Computed values

compound & space group & case & functional & remark & result \\
\hline
amorphous In-Ga-Zn-O (In:Ga:Zn = 1:4:1) & - & Ga atom (with a share of the trapped electrons; neighbours O at 1.88, 1.94, 1.96 and 2.03 Å; nearest metal Ga at 2.57 Å; 4.29 Å from the defect) at interstitial H (charge -1; as a hydroxyl; nearest metals Ga at 2.4 Å, In at 2.4 Å, Ga at 2.5 Å, Zn at 2.6 Å and Ga at 2.7 Å) & r2SCAN ΔSCF & not checked against measurements; a learned potential made the glass; metals trap two of the electrons, and in HSE06 such forms are almost never as stable as charge +1; without the cell's charged background, about 0.2 eV higher per unit of positive charge & Ga 2p core-level binding energy shift relative to the Ga average in the defect-free film 0.06 eV \\
α-Al2O3 & R-3c & Hf on Al's site next to interstitial H, net spin 0 μB at charge 0 and 1 μB at charge -1 & r2SCAN & - & generalised configuration coordinate offset ΔQ between the 0 and -1 charge states 1.26 amu^½ Å; largest atom displacement on changing charge state, 0/-1 0.12 Å \\
As_Ga defect near the Al₂O₃/In₀.₅Ga₀.₅As(001) interface with cation termination & - & 9.3 Å into the In0.5Ga0.5As from interface 2, the lower cation-terminated (001) face of In0.5Ga0.5As against Al2O3, at a site bonded to 4 As & r2SCAN & one site in one model; one charge is only metastable; the same calculation in HSE06 missed its lab check & +2/+1 CTL relative to the In₀.₅Ga₀.₅As VBM -0.11 eV; +1/0 CTL relative to the In₀.₅Ga₀.₅As VBM 0.22 eV \\
the first transition state in the aqueous cleavage of the Si-N bond of Si(CH3)(OH)2-NHSiH3 (a cluster model of SiCN) by H2PO4⁻ & - & 3 further explicit waters, etchant at 1 mol/L, associative path; at this point: Si-O forms & ωB97M-V/SMD//B3LYP-D4 & - & Si-N WBO (bond to leaving group) 0.49; IAO charge on the central Si atom 1.76 e; IAO partial charge of the leaving nitrogen atom -0.94 e; Wiberg index for the partially formed Si-O bond 0.16 \\
cubic Mg₃CdTe₄ & P4̄3m & Siᵢ defect, alloy with an ordered atomic arrangement & DD-RSH-CAM & a lower state may be missing; spin-orbit coupling matters here, and is left out; a charge may not be stable; this method missed its lab check & transition level ε(2+/+) measured from the VBM 1.59 eV; transition level ε(2+/+) measured down from the CBM 1.77 eV; transition level ε(+/0) measured from the VBM 1.78 eV; transition level ε(+/0) measured down from the CBM 1.57 eV \\
transition state in the aqueous oxidation of the Ge-Ge bond of GeH2(GeH3)-GeH3 (a cluster model of germanium) by H2O2 & - & 1 further explicit water, etchant at 1 mol/L, one-step oxidation; at this point: 2 Ge-O bonds form, Ge-Ge breaks and O-O breaks & ωB97M-V/SMD//B3LYP-D4 & - & Wiberg bond order between the central Ge and the leaving Ge 0.82; IAO charge on the central Ge atom 0.24 e; IAO partial charge of the leaving germanium atom 0.32 e; Wiberg index for the partially formed Ge-O bond 0.21 \\
antipolar orthorhombic (Pbca) ZrO2 with Se on 3.12% of the anion sites & - & unstrained Zr₃₂O₆₂Se₂ supercell & PBEsol & not checked against measurements & relative energy with respect to the ferroelectric Pca2_1 phase -16.4 meV per formula unit \\
amorphous In-Ga-Zn-O (In:Ga:Zn = 5:1:3) & - & O atom (bonded to 3 In and 1 Zn; 3.77 Å from the defect) at an O vacancy with one H 3.8 Å away (charge -1; as H on metal; the missing O was bonded to 1 Ga and 2 Zn; the metals nearest to the vacant site are In at 1.6 Å, In at 1.8 Å, Zn at 1.9 Å, Zn at 3.5 Å and In at 3.6 Å) & HSE06 on r2SCAN geometries & such values missed their lab check; a learned potential made the glass; it may ionize in a larger cell; metals trap two of the electrons, and in HSE06 such forms are almost never as stable as charge +1 & ¹⁷O quadrupole coupling C_Q (eQV_zz/h) 1.28 MHz \\
amorphous In-Ga-Zn oxide (In:Ga:Zn = 3:2:1) & - & random O atom, defect-free & LAK with a full core hole on r2SCAN geometries & such values missed their lab check; a learned potential made the glass & O K-edge onset for O bonded to 2 In + 1 Ga + 1 Zn (σ = 0.25 Mb, 1 eV broadening, calibrated to expt. ZnO peak, avg. of 4 sites) 532.09 eV; mean E_onset at the O K edge (3 sites bonded to 2 In + 1 Zn, threshold 0.25 Mb, broadening 1 eV, calibrated to expt. ZnO peak) 531.04 eV; mean E_onset at the O K edge (7 sites bonded to 3 In + 1 Ga, threshold 0.25 Mb, broadening 1 eV, calibrated to expt. ZnO peak) 531.90 eV; mean E_onset at the O K edge (5 sites bonded to 3 In + 1 Zn, threshold 0.25 Mb, broadening 1 eV, calibrated to expt. ZnO peak) 531.60 eV; 5-site average of the K-shell photoabsorption threshold E_th of O in 4-fold In coordination (0.25 Mb crossing, 1 eV smearing, calibrated to the experimental ZnO peak position) 531.64 eV; mean E_onset at the O K edge (3 sites bonded to 1 In + 2 Ga, threshold 0.25 Mb, broadening 1 eV, calibrated to expt. ZnO peak) 531.97 eV \\
HfZrO₄ & Pc & (Si_Hf + N_O) complex, polar orthorhombic phase, Hf and Zr in alternate (001) planes, charge 0, spin 1/2, on the O site with 2 Hf and 1 Zr at a mean 2.11 Å, about C1 symmetry, nucleus: Hf with 6 O at 2.10 to 2.22 Å and 1 N at 2.25 Å, 2.25 Å from the atom with the most spin & r2SCAN on HSE06 geometries & this charge is never the stable one; the isotropic part lacks core polarization & ¹⁷⁷Hf isotropic hyperfine parameter a_iso -22.9 MHz; axial part (A∥ − A_iso)/2 of the ¹⁷⁷Hf hyperfine tensor -0.72 MHz \\
(0001)-oriented β-Si₃N₄ with 6.0 OH and 6.0 NH surface species per nm² & - & band of the symmetric C-H stretch of CH3 bonded to Si (3 modes per cell) at the reacting site after the step O-H* + SiMe3(NMe2) → O-SiMe3* + HNMe2, supercell cross-section 1.5 nm² & rev-vdW-DF2 & not checked against measurements; the product may have lower forms & infrared band strength per cell for out-of-plane polarisation 2.7 km/mol \\
SiH(OH)₂-GeH₃ + NH₄⁺/F⁻ (aqueous Si–Ge cleavage, SiGe cluster model) & - & explicit solvation by 3 extra waters, 1 molar etchant in preassociated form, associative channel & B3LYP-D4/C-PCM & this method missed its lab check; ωB97M-V's barriers for Ge and SiGe are far above those from measured etch rates & free energy rise between the two structures that determine the ωB97M-V barrier (25 °C) 41.4 kJ/mol \\